First-principles data

When In3P2As [Cc] is calculated with r2SCAN meta-GGA, the cell length a is 7.313 Å, the b-axis length is 12.67 Å, the cell parameter along the c axis is 7.311 Å, the volumetric mass density is 5.006 g/cm^3, the ⟨dNN⟩ is 2.570 Å and the interaxial angle β in the conventional cell is 109.4 deg.
When Co substituting for Pd in ZrRhPdAu [Pmmm] (1 in 8) is calculated with PET-OMat-S (machine-learned potential), the substitutional energy is 0.89 eV.
When Cd8Se7Te [Pm] is calculated with DFT (PBEsol), the theoretical largest gap near EF is 0.487 eV and the theoretical highest occupied to lowest unoccupied eigenvalue gap is 0.487 eV.
We ran r2SCAN meta-GGA on the Y3GaSe2 (010) surface [Immm] (film 8.6 angstroms in thickness) and found that its surface energy per unit area is 0.75 J m-2.
When a 2D sheet of HfVSe3Te [Cm] (N = 2 layers) is calculated with rVV10, the ⟨dNN⟩ is 2.624 Å, the vertical distance between the top and bottom atoms is 9.999 Å and the mean interlayer spacing ⟨d⟩ is 6.463 Å.
When a neutral vacant Ba site (Va_Ba) in BaCu2O4 [I4_1/a] (28-atom supercell) is calculated with DD-r²SCANH, the theoretical largest gap near EF is 0.748 eV, the theoretical highest occupied to lowest unoccupied eigenvalue gap is 0.000 eV, the total spin magnetic moment of the cell is 2 μ_B and the highest spin moment of any atom is 0.230 μ_B.
We ran HISS on a neutral Pd antisite on the Ni site (Pd_Ni) (4-fold site) in La2PdNi3As4 [P-4m2] (30-atom supercell) and found that its electronic DOS in a window of about ±0.4 eV centered on the Fermi energy is 0.308 states/eV per atom.
When the LaAuZn2Si (100) surface [Imm2] (film 12.7 angstroms in thickness) is calculated with HSE06 hybrid DFT, the theoretical band-gap energy is 0.00 eV.
When the neutral C interstitial (C_i) in Co3Ni5 [P2/m] (32-atom supercell, Ni-rich conditions) is calculated with DFT (PBEsol), the defect formation enthalpy ΔHf is 0.67 eV.
When Al incorporated on the Si sublattice (Al_Si) (site 2 of 2) in CaZrIr4Si4 [P4/mmm] (substitution level 1/16) is calculated with r2SCAN meta-GGA, the cell length a is 4.033 Å, the cell parameter along the c axis is 9.916 Å, the average distance from the impurity site to the 5 nearest atoms is 2.467 Å and the ΔV/V (per-atom volumes) is 0.626 %.
When ScZr3Ru4 [R-3m] is calculated with r2SCAN meta-GGA, the cell length a is 4.588 Å, the cell parameter along the c axis is 22.47 Å, the volumetric mass density is 8.789 g/cm^3, the ⟨dNN⟩ is 2.796 Å and the minimum distance between any two atoms is 2.789 Å.
When the FeCu8 (001) surface [I4/mmm] (film 5.3 angstroms in thickness) is calculated with HSE06 hybrid DFT (remark: not the ground state), the total magnetic moment per atom is 0.36 μ_B/atom.